crystal, case, method, remark, minimum Se–Mo interatomic distance in charge state 0 [Å], off-center displacement of Se (charge state 0) [Å], minimum Se–Mo interatomic distance in charge state -1 [Å], off-center displacement of Se (charge state -1) [Å]
α-molybdic oxide, "oxygen-site selenium (Se_O), on the 4c site with 1 Mo neighbours at a mean 1.67 Å", DD-RSH-CAM, this charge state isn't settled, 2.16, 0.28, 2.16, 0.28